First-principles data

When a neutral vacant arsenic site in half-Heusler CoTiAs (simulation box of 24 atoms) is calculated with DFT (PBEsol), the theoretical widest band gap in the vicinity of the Fermi level is 0.389 eV and the theoretical HOMO-LUMO energy gap ΔEHL is 0.000 eV.

We ran PW91 on Ge substituting for Al in ScAlN2 (R-3m) (1 in 7) and found that its theoretical widest band gap in the vicinity of the Fermi level is 0.919 eV and its theoretical HOMO-LUMO energy gap ΔEHL is 0.000 eV.